{"formula": "monoclinic HfO2", "sg": "P2_1/c, #14", "case": "tantalum-yttrium pair (Ta_Hf–Y_Hf), charge +1, spin 1/2, about C1 symmetry, nucleus: Hf with 7 O at 2.06 to 2.18 Å, 2.15 Å from the atom with the most spin", "xc": "HSE06", "remark": "the isotropic part lacks core polarization", "A_iso(¹⁷⁷Hf) [MHz]": -17.9, "¹⁷⁷Hf anisotropic hyperfine parameter b (A∥ = a + 2b) [MHz]": 0.71}